CuSi2 in Fm-3m was studied in PBEsol+SOC, where its density of states within about 0.2 eV of the Fermi level equals 0.357 states/eV per atom.
CaC2-type BaO2 (ε = +1.5% along [110], all other strain components zero) was studied in r2SCAN+D4, where its calculated smallest direct gap equals 2.707 eV.
Within r2SCAN+SOC, LuHfN in P-6m2 is found to have a formation energy of -1.25 eV per atom.
Within HSE06, ScZrAg4Ga2 in P-6m2 (remark: doubtful: it includes the strain energy of another functional's geometry) is found to have a formation energy of -0.21 eV per atom.
Mg2CdZnTe4 in P-4m2 was studied in PET-OMAD-S (machine-learned potential) (remark: without LO-TO splitting), where its highest zone-center phonon equals 284 cm⁻¹.
Within PET-OMat-S (machine-learned potential), KGeP in R3m is found to have a lowest optical phonon at the zone centre (negative if imaginary) of 90.14 cm⁻¹.
W2TiSi2C5 in R3m (uniaxially strained by +1% along [0001]) was studied in PBEsol, where its calculated band gap equals 0.00 eV.
Within HISS+SOC, WPt in Pmma (on the lattice of TaPt) is found to have a calculated band gap of 0.00 eV.
Within HSE06, Ba2Sr2Mg4SiGe3 in I4mm is found to have a density of states within about 0.4 eV of the Fermi level of 0.069 states/eV per atom and an energy of mixing from BaSrMg2Si2 and BaSrMg2Ge2 in the P4mm structure of -0.350 meV/atom.
NiCo2Cd3 in P4/mmm was studied in PET-OMat-S (machine-learned potential), where its bulk modulus equals 106 GPa.
Within r²SCAN, MgLaPt2Zn2 in P-3m1 is found to have a density of states within about 0.2 eV of the Fermi level of 0.346 states/eV per atom.
C3ClN in P2_1/m was studied in HSE06+D3 (remark: without LO-TO splitting), where its highest zone-center phonon equals 2397 cm⁻¹.
Within PBEsol, B3N2P in I-4m2 (-1.5% (110) biaxial strain) (remark: doubtful) is found to have a mean lattice thermal conductivity at 300 K of 230.7 W/(m K), a lattice thermal conductivity across the c axis at 300 K of 257.0 W/(m K) and a mean lattice thermal conductivity at 300 K with a single isotope of each element of 256.0 W/(m K).
Within r²SCAN, Ag3AuIn8 in Pm-3m is found to have a bulk modulus of 58 GPa.
Sc4Bi3Te in Cmmm was studied in r²SCAN, where its calculated band gap equals 0.00 eV.
B5N4Sb in I-4 was studied in PBEsol, where its elastic constant C13 equals 136.7 GPa, its elastic constant C33 equals 495.0 GPa, its elastic constant C44 equals 246.2 GPa, its Poisson's ratio (Hill average) equals 0.170, its Vickers hardness (empirical estimate) equals 31.28 GPa and its longitudinal speed of sound in a polycrystal equals 10.32 km/s.
Within EAM (force field), Ag3PdNi in P2/m is found to have a volume of 15.5 Å³ per atom.
Within HISS, Zr3STe3Se2 in P1 (remark: doubtful) is found to have a calculated band gap of 0.59 eV.
Within LDA, LiRbK2OI2 in I4mm is found to have a volume of 30.3 Å³ per atom.
Within HSEsol, NbIn2 in P4/mmm is found to have a volume of 20.8 Å³ per atom.
Within PET-MAD-S 1.6 (machine-learned potential), Ag2NaInI4 in P2/m is found to have a formation energy of -0.72 eV per atom.
Within r2SCAN+D4, CdBe2S2Se in Imm2 (remark: without LO-TO splitting) is found to have a highest zone-center phonon of 566 cm⁻¹.
Within r²SCAN, SrAu3Ag2 in P6/mmm is found to have a lattice constant a of 5.671 Å, a lattice constant c of 4.596 Å, a density of 11.60 g/cm³ and a mean distance to the nearest neighbour of 2.897 Å.
YScZn2Ga2 in P-3m1 was studied in HSE06, where its density of states within about 0.2 eV of the Fermi level equals 0.347 states/eV per atom.
Within r2SCAN+SOC, Zr5NbN6 in P-6m2 is found to have a density of states within about 0.4 eV of the Fermi level of 0.287 states/eV per atom.
Within PBEsol, NbVO5 in Ama2 (+2.4% (001) biaxial strain) is found to have a lowest optical phonon at the zone centre (negative if imaginary) of 49.99 cm⁻¹, a mean electronic relative permittivity of 3.698 and a long-wavelength refractive index (mean over directions) of 1.923.
Within AM05, CaNi2Zn2 in I4/mmm is found to have a density of states within about 0.2 eV of the Fermi level of 0.470 states/eV per atom.
Within HSE06, MgZrO3 in Imma is found to have a calculated smallest direct gap of 4.785 eV.
HfSnS3Te in P3m1 was studied in r2SCAN+D3(BJ), where its volume equals 25.1 Å³ per atom.
BaPdZnGa in R3m was studied in HSE06 (remark: doubtful: it includes the strain energy of another functional's geometry), where its formation energy equals -0.59 eV per atom.
Within r²SCAN, NaIn2I3 in Immm is found to have a static dielectric constant of 20.4.
NiAs-type IrSb (uniaxially strained by +3.6% along [1-100]) was studied in MACE-MPA-0 (machine-learned potential), where its volume equals 20.0 Å³ per atom.